{"compound": "third intermediate in the aqueous cleavage of the Si-N bond of Si(NH2)F2-NHSiH3 (a cluster model of silicon nitride) by two HF", "system": "3 further explicit waters, etchant at 1 mol/L, its parts already together, associative path; at this point: adduct", "method": "ωB97M-V/SMD//B3LYP-D4", "WBI(Si–N_leaving)": 0.48, "partial charge on the central Si from IAO population analysis [e]": 1.95, "q_IAO(leaving N) [e]": -0.94}
{"compound": "wet-etch intermediate for aqueous cleavage of the Si-N bond in Si(OH)3-NHSiH3, a cluster representing silicon nitride, by HF", "system": "6 further explicit waters, etchant at 1 mol/L, associative path; at this point: adduct", "method": "ωB97M-V/SMD//B3LYP-D4", "WBI(Si–N_leaving)": 0.40, "partial charge on the central Si from IAO population analysis [e]": 1.89, "q_IAO(leaving N) [e]": -0.94, "bond order (Wiberg) of the new Si–F linkage": 0.52}
{"compound": "the second transition state in the aqueous cleavage of the Si-N bond of Si(NH2)(OH)2-N(SiH3)2 (a cluster model of silicon nitride) by water (helped by NH3)", "system": "3 further explicit waters, etchant at 1 mol/L, associative path; at this point: H transfer", "method": "ωB97M-V/SMD//B3LYP-D4", "WBI(Si–N_leaving)": 0.69, "partial charge on the central Si from IAO population analysis [e]": 1.80, "q_IAO(leaving N) [e]": -1.32}
{"compound": "third transition state in the aqueous cleavage of the Si-N bond of Si(NH2)(OH)2-NHSiH3 (a cluster model of silicon nitride) by F⁻ with NH4⁺", "system": "3 further explicit waters, etchant at 1 mol/L, its parts already together, associative path; at this point: Si-N breaks and H transfer", "method": "ωB97M-V/SMD//B3LYP-D4", "WBI(Si–N_leaving)": 0.10, "partial charge on the central Si from IAO population analysis [e]": 1.92, "q_IAO(leaving N) [e]": -1.01}
{"compound": "transition state 2 for Si-N bond breaking by H2O in the silicon nitride model cluster Si(NH2)3-NH2 in water", "system": "2 further explicit waters, in pure water, associative path; at this point: Si-N breaks", "method": "ωB97M-V/SMD//B3LYP-D4", "WBI(Si–N_leaving)": 0.17, "partial charge on the central Si from IAO population analysis [e]": 1.77, "q_IAO(leaving N) [e]": -0.83}
{"compound": "third transition state for Si–N bond breaking in silicon nitride wet etching by aqueous HF2⁻ (cluster model Si(OH)3-NHSiH3)", "system": "1 further explicit water, etchant at 1 mol/L, associative path; at this point: Si-N breaks", "method": "ωB97M-V/SMD//B3LYP-D4", "WBI(Si–N_leaving)": 0.22, "partial charge on the central Si from IAO population analysis [e]": 1.93, "q_IAO(leaving N) [e]": -0.98}
{"compound": "second intermediate in the aqueous cleavage of the Si-N bond of Si(NH2)3-NHBH2 (a cluster model of SiBN) by water (helped by H3PO4)", "system": "3 further explicit waters, etchant at 1 mol/L, associative path; at this point: adduct", "method": "ωB97M-V/SMD//B3LYP-D4", "WBI(Si–N_leaving)": 0.67, "partial charge on the central Si from IAO population analysis [e]": 1.76, "q_IAO(leaving N) [e]": -0.95, "bond order (Wiberg) of the new Si–O linkage": 0.75}